First-principles data

cubic IrNb3 [Pm-3n] / TPSS / DOS within ~0.4 eV of EF: 0.754 states/eV per atom
hexagonal WNbSe4 [P-6m2] / PBE+D3(BJ) / DOS within ~0.4 eV of EF: 0.402 states/eV per atom
C15 Bi2K, Ag dopant on a Bi site (AgBi), 1 in 16 / r²SCAN (remark: doubtful: the k-mesh, or the interpolation on it, may be too coarse) / DOS within ~0.4 eV of EF: 0.273 states/eV per atom
rock-salt SmO, La dopant on a Sm site (LaSm), 25% La / LDA (remark: doubtful) / DOS within ~0.4 eV of EF: 1.613 states/eV per atom / spin polarization P close to the Fermi level: 89.21 %
rock-salt ZnSe / optB88-vdW (remark: doubtful) / DOS within ~0.4 eV of EF: 0.257 states/eV per atom
tetragonal Al5CuNi4 [P4/m] / r²SCAN / DOS within ~0.4 eV of EF: 0.353 states/eV per atom
monoclinic SnNbTe4 [P2/m], Bi dopant on a Sn site (BiSn), 1 in 4 / LDA / DOS within ~0.4 eV of EF: 0.513 states/eV per atom
tetragonal Ni2LuSi2 [I4/mmm], neutral Ni vacancy (VNi), under -1% of biaxial strain in the (001) plane, 25-atom cell / PBEsol / DOS within ~0.4 eV of EF: 0.583 states/eV per atom
hexagonal Ag3As [P63cm], neutral Ag vacancy (VAg) (site 3 of 4), 24-atom cell / r²SCAN / DOS within ~0.4 eV of EF: 0.182 states/eV per atom
tetragonal Ni3Co4Mn [P-4m2] / PBE / DOS within ~0.4 eV of EF: 1.217 states/eV per atom / spin polarization P close to the Fermi level: -41.00 % / maximum atom-resolved spin moment: 3.030 μB
HfWN2 [P-6m2], Sn substituting for W, 1 in 9 / PBEsol / DOS within ~0.4 eV of EF: 0.175 states/eV per atom
NbMoB4 [P6/mmm], Hf substituting for Nb, 1 in 4 / r²SCAN / DOS within ~0.4 eV of EF: 0.349 states/eV per atom